Calculated properties

rhombohedral V$_3$O$_3$(PO$_4$) [No. 160]
functional: r2SCAN+U
B$_0$: 157 GPa

Zn3Sn2O7 [Cmc21]
functional: r2SCAN
B$_0$: 184 GPa

tetragonal La$_2$CoGaBi [No. 123]
functional: r2SCAN+rVV10
B$_0$: 67 GPa

rhombohedral BiMgNi$_2$O$_6$ [No. 146]
functional: r2SCAN+U
B$_0$: 162 GPa

Sc4Sn2N [I4/mmm]
functional: r2SCAN
B$_0$: 89 GPa

monoclinic Ba$_2$SbAs [No. 8]
functional: r2SCAN+rVV10
B$_0$: 34 GPa

hexagonal Sc$_3$AsTe$_3$ [No. 176]
functional: r2SCAN+rVV10
B$_0$: 40 GPa

La2CoRuO6 [P21/c]
functional: r2SCAN+U
B$_0$: 166 GPa